Computed values

r2SCAN run on Li2PbGeS4 [I-42m] finished: lattice parameter a = 6.518 Å, lattice parameter c = 7.867 Å, volumetric mass density = 4.193 g/cm^3, average nearest-neighbor distance = 2.382 Å [measured: a = 6.522, c = 7.76 Å (tetragonal, 173 K), density 4.244 g/cm³ (tetragonal, 173 K, calculated from X-ray cell)]